| Compound | Space group | Theory | Calculated band gap Eg [eV] |
|---|---|---|---|
| SrZrN2 | R-3m | HSE06 | 1.1 |
| AgSiY2 | Fm-3m | HSE12s | 0.0 |